DFT results

Formula, Symmetry, Functional, Remark, Hole mass (harmonic mean over directions) [m_e]
YLa₃O₆, Cm, PBEsol, doubtful, 2.229